Crystal, Symmetry, Case, Method, Remark, Result
"AlMe2Cl adsorbed on fluorinated rutile TiO2(110), with 5.2 terminal F and 5.2 bridging F per nm²", -, "coverage 0.87 per nm², intact", RPBE-D3//r2SCAN+rVV10, "not checked against measurements; its spin isn't that in which it was relaxed; the program warned about an electronic state; the gap nearly closes, so it's sensitive to the cell and method; depends on the slab's thickness; the surface is metastable, as it has a lower form; at best metastable, as a reacted form is lower in r2SCAN+rVV10", "adsorption energy relative to half a free dimethylaluminum chloride molecule, [AlMe2Cl]2 -0.47 eV"
electron-impact cracking of CFCl2 gas to CFCl⁺ + Cl + 2e⁻, -, -, B2GP-PLYP-D3(BJ)//ωB97X-D3(BJ), not checked against measurements, thermochemical threshold at 0 K 12.53 eV
hydrogen-passivated Si(111) surface with one H per outermost Si atom, -, "F atom (in HF, which has no bond to the surface; bonded to H; donating an H bond to F) of reacted XeF2 (split into Xe (with no bond to the surface), F (on Si) and HF (with H from the slab, with no bond to the surface)), coverage 0.87 per nm²", HSE06 ΔSCF on r2SCAN+rVV10 geometries, "its lab check passed, but had no case like this; other products may be lower", "F 1s BE (vs. E_vac of the adsorbate-free surface, one-point calibration to experiment) 691.19 eV"
"single Sr atom on unsupported 1H-phase MoS2 monolayer with a Mo vacancy and three of the S atoms bonded to it also missing, cut from the upper face", -, -, HSE06+rVV10 on r2SCAN+rVV10 geometries, not checked against measurements; leaving the opening costs more, "penetration barrier from above, relative to the landing site 1.72 eV; Ea for penetration of the sheet from below, from the landing site 1.89 eV"
β-phase Ga2O3 (C2/m) at a doping level of 1.6×10²¹ cm⁻³ (Ce substituting for 4.17% of the Ga atoms), -, "periodic array of neutral dopants, site beside 6 O, at the undoped r2SCAN lattice, site symmetry m, no spin-orbit coupling", DFT (r2SCAN), "the same calculation in HSE06 missed its lab check; dopant states pin the Fermi level, so the carrier count is an estimate", εF − εv 3.692 eV; shift of the absorption edge to higher energy 0.733 eV
monoclinic HfO2(-111) hydroxylated to 2.3 bridged and 2.3 terminal OH groups/nm², -, "Mo atom (in ClMoO2; bonded to 2 O and Cl, and to 2 O of the surface) of the adsorbed product of the step O-H* + MoO2Cl2 → O-MoO2Cl* + HCl, coverage 0.76 per nm²", PBEsol ΔSCF on r2SCAN+rVV10 geometries, "its lab check passed, but had no case like this; its calibration, in a metal, may not carry over; the product may have lower forms; less sure, as electrons probably drifted into a level that the hole pulls down; functionals disagree widely; less sure for a transition metal in a compound", "Mo 3d5/2 BE (vs. E_vac of the adsorbate-free surface, one-point calibration to experiment) 237.27 eV"
InGaZnO4, "P2/m, monoclinic", "H–O defect pair (H_i–O_i), with its cations ordered, net spin 0 μB at charge +1 and 1 μB at charge 0, in a metastable form at charge +1", hybrid DFT (HSE06), a lower electronic state was found; one charge is never the lowest (negative U); from an extrapolated curve; such values missed their lab check, "Franck–Condon shift dFC in charge state 0, from the geometry of charge state +1 3.68 eV"
4-layer stack of InSe in AbbA BccB CaaC BccB stacking, -, "sites lettered from the bottom, anions in capitals", optB86b-vdW, not checked against measurements, fixed lattice constant (a = a_monolayer) 4.022 Å; interlayer binding energy Eb per interface 18.84 meV/Å²; change in electrostatic potential from the bottom vacuum to the top vacuum -7.1 mV; out-of-plane 2D polarization (positive upward) -0.063 pC/m
amorphous HfO2 with one added Co atom, -, "charge +3, Fermi level at mid-gap, mean over cells' lowest sites", DFT (r2SCAN), not checked against measurements; a learned potential made the glass, E_sol vs. bulk Co 2.05 eV; E_sol (ref. free Co atom) -2.58 eV
bare MgO(100) surface, -, "top Mg atom (originally bonded to 5 O) carrying 2 Cl and 2 PMe3 (the surface has 2 H on its O atoms), 1.41 nm² cell", r2SCAN+rVV10, a state may be metastable, Bader net atomic charge (NAC) of Mg 1.71 e; total Bader charge of the ligands -1.81 e; outward displacement of the Mg atom 2.15 Å; minimum Mg-surface bond length 1.93 Å; number of unbroken bonds between the Mg atom and the surface 1
SiHOC(CH3)(CHC(CH3)(O))* → SiH* + acac* on Rh(211), -, acac: acetylacetonate, optB88-vdW//rev-vdW-DF2, the same calculation in rev-vdW-DF2 missed its lab check; a bond is so stretched that an adsorbate may be little more than its pieces, "ETS − EIS, with the adsorbed reactant as initial state 0.25 eV"
Σ25 (430)[001] symmetric tilt grain boundary in fcc Au, -, -, r2SCAN + Landauer transport, this method missed its lab check; may depend on the cell's size, resistance-area product 0.125 fΩ m²; electron reflection coefficient R (mean) 10.1 %; Landauer conductance per unit area 0.8082 ×10¹⁵ S/m²
coherent epitaxial Re film on Cu(100), -, -, r2SCAN+rVV10, -, biaxial misfit strain relative to fcc (100) at equal atomic volume (tensile positive) -8.2 %
Sr-site-substituted SrTiO3 in the perovskite structure (3 Ba per 4 f.u.), -, "lowest arrangement found, (001) film at +3% biaxial strain, space group Pmm2", r2SCAN+rVV10, not checked against measurements; for one orientation of the dopants, fractional contribution of oxygen to the valence band edge 0.99; relative contribution of Ti orbitals to the CB edge 0.91; relative contribution of O orbitals to the CB edge 0.08
neutral Ne atom interacting with a neutral Al atom in vacuum, -, "lowest electronic state found, head-on collision, by centre-of-mass energy", scalar-relativistic PBE0, not checked against measurements, closest-approach distance at 1000 eV 0.3342 Å; closest-approach distance at 3000 eV 0.2021 Å
Ge-substituted Hf0.5Zr0.5O2 with the tetragonal P42/nmc structure and an Ge cation fraction of 6.25%, -, "clamped to the polar phase's (111) plane at +2% biaxial strain, in its own lowest orientation, one quasi-random Hf15Zr15Ge2O64 cell", HSE06 on r2SCAN+rVV10 geometries, "not checked against measurements; the tetragonal cell is distorted, and is tetragonal only on average", "HOMO offset relative to the polar Pca2_1 film, with levels aligned at the anions -0.07 eV; conduction band edge relative to that of the polar Pca21 film, with levels aligned at the anions 0.21 eV"
gas-phase ion-pair formation e⁻ + SnMeCl3 → SnCl3⁻ + CH3⁺ + e⁻, -, -, CCSD(T)//ωB97X-D3(BJ), not checked against measurements, thermochemical threshold at 0 K 8.64 eV
Ti, P63/mmc, "randomly placed interstitial N atoms, 6.2 per 100 lattice sites", DFT (PBEsol), -, minimum interatomic distance r_min for N-N pairs 2.93 Å; minimum N–Ti nearest-neighbor distance 2.03 Å; minimum interatomic distance r_min for Ti-Ti pairs 2.77 Å
amorphous Al2O3 surface with F at an areal density of 7.2 atoms/nm², -, "O atom (bonded to H and C, and to Al of the surface) of intact adsorbed MeOH, coverage 0.90 per nm²", r2SCAN ΔSCF on r2SCAN+rVV10 geometries, "its lab check passed, but had no case like this; one small patch, and a learned potential made the glass; the surface is metastable, as it has a lower form", "O 1s BE (vs. E_vac of the adsorbate-free surface, one-point calibration to experiment) 541.44 eV; binding energy offset of the oxygen 1s photoemission peak from the substrate's own peak 3.72 eV; O 1s XPS shift due to initial-state effects, measured from the substrate's own peak 2.42 eV; final-state relaxation term in BE(O 1s) − BE(substrate O 1s) 1.30 eV"
Si(001) surface with a 2×1 surface unit cell and Cl termination, -, "reaction AsH3(g) + Cl* → AsH2* + HCl(g) (exchange with a surface group; the two bonds swap partners) at a surface Ge atom next to Ge, 2.36 nm² cell", HSE06-D3(BJ)//r2SCAN+rVV10, not checked against measurements, "adsorption energy of the reactant before it reacts (negative values mean binding) -0.19 eV; energy of reaction between isolated reactants and isolated products -0.17 eV; reaction energy from separated reactants to adsorbed products, before desorption 0.01 eV"
"CH4 adsorbed on GaN(0001), with OH on three in four of the top Ga atoms and H2O on the rest", -, "coverage 0.95 per nm², intact", r2SCAN+rVV10, "the slab has an unscreened polarization field; the surface is metastable, as it has a lower form", shortest non-bonded adsorbate C to surface H distance 2.46 Å; largest-magnitude change in C-H bond length on adsorption (signed) 0.003 Å
gaseous c-C4F8O, -, name: octafluorotetrahydrofuran, r2SCAN-D4//ωB97X-D3(BJ), not checked against measurements, AEA (highly stretched anion) 0.39 eV; anion VDE (highly stretched anion) 3.03 eV
lone Cu ad-atom on Ta(100), -, -, r2SCAN+rVV10, -, "distance to the closest Ta atom at the transition state for the easiest surface hop 2.56 Å; height h at the TS of the most favorable hop, above the top atom of the clean surface 2.07 Å; Bader partial charge at the lowest-barrier hop's transition state -0.50 e; abs(ms) of the adatom from Hirshfeld partitioning, saddle point of the lowest-barrier hop 0.00 μ_B"
Cu-for-Si substitution at the (101) twin interface in MnP-type NiSi, -, "substituting on the most compressed Si site, one solute atom per 1.01 nm²", DFT (r2SCAN), not checked against measurements, impurity segregation energy with respect to a substitutional lattice site in bulk NiSi (negative if bound) 0.52 eV